Computed values

| compound | symmetry | system | functional | remark | result |
|---|---|---|---|---|---|
| elemental silicon | - | H–Zn complex (H<sub>i</sub>–Zn<sub>Si</sub>), q = -1 | r²SCAN | such values missed their lab check; one k-point can split like atoms by about 0.3 eV; the frozen core may make Si's shifts 10 to 20% too large | initial-state Si 2p core-level shift ΔE<sub>B</sub> with respect to the perfect crystal for the atom at 2.3 Å from the defect centre -0.20 eV; initial-state Si 2p core-level shift ΔE<sub>B</sub> with respect to the perfect crystal for the atom at 2.4 Å from the defect centre -0.92 eV; Si 2p ΔBE (initial state, defective minus perfect crystal, 2-atom average at 2.7 Å from the defect center) -0.97 eV; Si 2p ΔBE (initial state, defective minus perfect crystal, 2-atom average at 3.6 Å from the defect center) -0.25 eV; initial-state Si 2p core-level binding energy shift relative to the pristine crystal, averaged over 2 atoms at 3.7 Å from the defect center (lower value of 2 inequivalent site types at that distance) -0.35 eV; initial-state Si 2p core-level binding energy shift relative to the pristine crystal for an atom 3.7 Å from the defect center (higher value of 2 inequivalent site types at that distance) -0.13 eV |
| 4H-carborundum | P6<sub>3</sub>mc | O–Ge complex (OC–GeSi), 4H polytype, charge 0, on the Si site with 4 C at 1.89 to 1.90 Å and the C site with 4 Si at 1.89 Å | r²SCAN | such values missed their lab check; the frozen core may make Si's shifts 10 to 20% too large | initial-state Si 2p core-level shift ΔE<sub>B</sub> with respect to the perfect crystal for the atom at 2.2 Å from the defect centre 0.30 eV; Si 2p ΔBE (initial state, defective minus perfect crystal, 2-atom average at 2.3 Å from the defect center) 0.51 eV; initial-state Si 2p core-level shift ΔE<sub>B</sub> with respect to the perfect crystal for the atom at 3.1 Å from the defect centre 0.00 eV; initial-state Si 2p core-level shift ΔE<sub>B</sub> with respect to the perfect crystal for the atom at 3.5 Å from the defect centre -0.11 eV; initial-state Si 2p core-level shift ΔE<sub>B</sub> with respect to the perfect crystal for the atom at 4.2 Å from the defect centre 0.06 eV; initial-state Si 2p core-level shift ΔE<sub>B</sub> with respect to the perfect crystal for the atom at 4.8 Å from the defect centre 0.19 eV |